Task: estimate the PBE+U result for Ti<sub>4</sub>Cr<sub>2</sub>O<sub>11</sub> (C2/m).
Answer: largest spin moment on one atom 3.090 μB

Task: estimate the HSE06 hybrid DFT result for Fe<sub>4</sub>S<sub>3</sub>F<sub>5</sub> (Cmcm) (remark: not the ground state).
Answer: largest spin moment on one atom 3.458 μB